Simulation summary

1. Au6Ga2Y (C2/m): r²SCAN reflectance (450 nm) 61 %, reflectance (550 nm) 66 %, reflectance (633 nm) 69 %, reflectance (650 nm) 69 %
2. Au4Y3Zn2 (Amm2): r²SCAN reflectance (450 nm) 54 %, reflectance (550 nm) 58 %, reflectance (633 nm) 46 %, reflectance (650 nm) 46 %
3. Co3CrSc2 (P63/mmc): r²SCAN reflectance (450 nm) 55 %, reflectance (550 nm) 57 %, reflectance (633 nm) 59 %, reflectance (650 nm) 59 %
4. AlBaIn2Zn (I-4m2): r²SCAN reflectance (450 nm) 59 %, reflectance (550 nm) 58 %, reflectance (633 nm) 59 %, reflectance (650 nm) 59 %
5. Au2Bi4Pd (C2/m): r2SCAN+rVV10 reflectance (450 nm) 65 %, reflectance (550 nm) 75 %, reflectance (633 nm) 78 %, reflectance (650 nm) 78 %
6. Br2La4OsPt (P2/m): r2SCAN+rVV10 reflectance (450 nm) 36 %, reflectance (550 nm) 29 %, reflectance (633 nm) 33 %, reflectance (650 nm) 34 %
7. Au5MgZn (P4/mmm): r²SCAN reflectance (450 nm) 59 %, reflectance (550 nm) 82 %, reflectance (633 nm) 87 %, reflectance (650 nm) 87 %
8. BaMg5 (P6/mmm): r²SCAN reflectance (450 nm) 72 %, reflectance (550 nm) 74 %, reflectance (633 nm) 74 %, reflectance (650 nm) 74 %
9. CoFe4Ga2 (R-3m): r²SCAN reflectance (450 nm) 46 %, reflectance (550 nm) 53 %, reflectance (633 nm) 57 %, reflectance (650 nm) 56 %
10. GaSc3Zn2 (P4/mmm): r²SCAN reflectance (450 nm) 48 %, reflectance (550 nm) 54 %, reflectance (633 nm) 56 %, reflectance (650 nm) 56 %
11. Ni5Si2Zr (Immm): r²SCAN reflectance (450 nm) 46 %, reflectance (550 nm) 59 %, reflectance (633 nm) 61 %, reflectance (650 nm) 61 %
12. In7Ir3 (Im-3m): r²SCAN reflectance (450 nm) 44 %, reflectance (550 nm) 37 %, reflectance (633 nm) 39 %, reflectance (650 nm) 38 %
13. Zr2GeSiSe2 (P-4m2): r²SCAN reflectance (450 nm) 43 %, reflectance (550 nm) 43 %, reflectance (633 nm) 41 %, reflectance (650 nm) 41 %
14. B4CaTa (P6/mmm): r²SCAN reflectance (450 nm) 38 %, reflectance (550 nm) 52 %, reflectance (633 nm) 53 %, reflectance (650 nm) 53 %
15. Ba2Ga3InMg4 (P-4m2): r²SCAN reflectance (450 nm) 52 %, reflectance (550 nm) 48 %, reflectance (633 nm) 46 %, reflectance (650 nm) 45 %
16. Ca2GaIr2Mg3 (Cm): r²SCAN reflectance (450 nm) 54 %, reflectance (550 nm) 55 %, reflectance (633 nm) 57 %, reflectance (650 nm) 57 %
17. Bi2Pd7 (P42/mnm): r²SCAN reflectance (450 nm) 56 %, reflectance (550 nm) 59 %, reflectance (633 nm) 62 %, reflectance (650 nm) 63 %
18. Ir6LaSn4 (P-6m2): r²SCAN reflectance (450 nm) 49 %, reflectance (550 nm) 51 %, reflectance (633 nm) 53 %, reflectance (650 nm) 53 %
19. Y3RhPt2Zn2In (Amm2): r²SCAN reflectance (450 nm) 49 %, reflectance (550 nm) 42 %, reflectance (633 nm) 53 %, reflectance (650 nm) 55 %
20. CaPbPd (Pnma): r²SCAN reflectance (450 nm) 52 %, reflectance (550 nm) 48 %, reflectance (633 nm) 49 %, reflectance (650 nm) 53 %
21. In5Ir2Sr (Immm): r²SCAN reflectance (450 nm) 45 %, reflectance (550 nm) 59 %, reflectance (633 nm) 57 %, reflectance (650 nm) 57 %
22. Zr2NbCu (P4/mmm): r²SCAN reflectance (450 nm) 53 %, reflectance (550 nm) 55 %, reflectance (633 nm) 60 %, reflectance (650 nm) 61 %
23. Au3BiMg2 (P4/mmm): r²SCAN reflectance (450 nm) 72 %, reflectance (550 nm) 66 %, reflectance (633 nm) 74 %, reflectance (650 nm) 76 %
24. Ga2PtTi2 (P4/mbm): r²SCAN reflectance (450 nm) 50 %, reflectance (550 nm) 53 %, reflectance (633 nm) 52 %, reflectance (650 nm) 51 %
25. Au2P4Sr3 (C2/m): r²SCAN reflectance (450 nm) 36 %, reflectance (550 nm) 37 %, reflectance (633 nm) 40 %, reflectance (650 nm) 41 %
26. AgCoSe2 (P21/m): r²SCAN reflectance (450 nm) 37 %, reflectance (550 nm) 46 %, reflectance (633 nm) 44 %, reflectance (650 nm) 44 %
27. Cu4MgSr2Zn3 (P-4m2): r²SCAN reflectance (450 nm) 71 %, reflectance (550 nm) 80 %, reflectance (633 nm) 82 %, reflectance (650 nm) 81 %
28. AgHfIn2 (P4/mmm): r²SCAN reflectance (450 nm) 57 %, reflectance (550 nm) 56 %, reflectance (633 nm) 58 %, reflectance (650 nm) 58 %
29. ordered Mg3In1.5Al0.5 (P-3m1): r²SCAN reflectance (450 nm) 87 %, reflectance (550 nm) 86 %, reflectance (633 nm) 88 %, reflectance (650 nm) 88 %
30. Ag3In2Zn (C2/c): r²SCAN reflectance (450 nm) 77 %, reflectance (550 nm) 76 %, reflectance (633 nm) 75 %, reflectance (650 nm) 75 %
31. AsBi2Hf4Sb (P-3m1): r²SCAN reflectance (450 nm) 49 %, reflectance (550 nm) 44 %, reflectance (633 nm) 47 %, reflectance (650 nm) 48 %
32. Au2LaPd4 (I4/mmm): r²SCAN reflectance (450 nm) 49 %, reflectance (550 nm) 52 %, reflectance (633 nm) 55 %, reflectance (650 nm) 55 %